DFT results

At the HSE06 level, tetragonal V₂TiN (space group No. 129) shows a volume per atom of 11 Å³ per atom.

According to HSE06, cubic NbScMg₂O₆ (space group No. 225) has a volume per atom of 12 Å³ per atom.

According to SOGGA, cubic SnPb₇Te₈ (space group No. 225) has a volume per atom of 33 Å³ per atom.

At the MACE-MPA-0 (machine-learned potential) level, BaSrPbRuO6 (space group F-43m) (remark: not the ground state) shows a volume per atom of 15 Å³ per atom.

At the r2SCAN level, GaTi₂C MAX phase (+2.4% uniaxial deformation along [0001]) shows a volume per atom of 14 Å³ per atom.

According to SCAN+rVV10, orthorhombic C₁₀H₆As₄S₄ (space group No. 69) has a volume per atom of 16 Å³ per atom.

According to BEEF-vdW, Sc4As3S (space group Cmmm) has a volume per atom of 20 Å³ per atom.

At the r2SCAN level, In4AlN5 (space group Cm) shows a volume per atom of 14 Å³ per atom.

According to PBEsol, tetragonal Al₄Cu₃La₂Mg (space group No. 115) (biaxially strained by -2.4% in the (100) plane) has a volume per atom of 19 Å³ per atom.

At the MACE-MPA-0 (machine-learned potential) level, Nb5Se4 (space group I4/m) shows a volume per atom of 19 Å³ per atom.

According to SevenNet-l3i5 (machine-learned potential), tetragonal GaCuDy₂ (space group No. 123) (-1.5% uniaxial deformation along [001]) (remark: not the ground state) has a volume per atom of 22 Å³ per atom.

According to HSE06, triclinic FeMo₂Te₄ (space group No. 2) has a volume per atom of 25 Å³ per atom.